r²SCAN run on ScWN3(11-26) surface (space group R3c) finished: γ_surf = 1.66 J/m²
DFT-LDA run on Na3SbS4 (space group C2), (110) surface finished: γ_surf = 0.30 J/m²
r²SCAN run on PtCuBe2(111) surface (space group Fm-3m) finished: γ_surf = 1.71 J/m²
r²SCAN run on Mg2NiIn8(112) surface (space group P4/mmm), non-spin-polarized finished: γ_surf = 0.52 J/m²
r²SCAN run on YGe3(150) surface (space group Cmcm) finished: γ_surf = 0.96 J/m²
r²SCAN run on BaGd7Sc8O15F(120) surface (space group Cm) (remark: may be polar) finished: γ_surf = 0.82 J/m²
r²SCAN run on Mg15BeSnSi15As32(101) surface (space group P1) finished: γ_surf = 0.75 J/m²
r²SCAN run on Pb2Gd2O7 pyrochlore(110) surface finished: γ_surf = 1.30 J/m²
r²SCAN run on Cu2CdGe3S8(110) surface (space group P2) (remark: may be polar) finished: γ_surf = 0.41 J/m²
r²SCAN run on CuZnSi3N5 (space group P21), (100) surface finished: γ_surf = 1.73 J/m²
r2SCAN+rVV10 run on RbCa2Cl5(15-2) surface (space group C2/m) finished: γ_surf = 0.24 J/m²
r2SCAN+rVV10 run on Pt9Si2As6 (space group Fm-3m), (311) surface finished: γ_surf = 1.28 J/m²
r2SCAN+rVV10 run on GaAl3Te4 (space group P3m1), (01-17) surface (remark: may be polar) finished: γ_surf = 0.44 J/m²
r²SCAN run on Zr2TaRe3(20-25) surface (space group R-3m) finished: γ_surf = 3.03 J/m²
r2SCAN+rVV10 run on Al2O2(CN2) (space group Cmc21), (101) surface finished: γ_surf = 0.88 J/m²
r²SCAN run on HoPd2Si(201) surface (space group Pnma) finished: γ_surf = 1.48 J/m²